Calculated properties

r2SCAN run on a-InGaZnO4 model prepared by cooling at 270 K/ps, Zn atom (bonded to 4 O at 1.93 to 2.09 Å), defect-free, quenched sample 8 (remark: such values missed their lab check; a learned potential made the glass) finished: ⁶⁷Zn quadrupole coupling C_Q (eQV_zz/h) = 26.4 MHz, quadrupolar asymmetry parameter η_Q = 0.59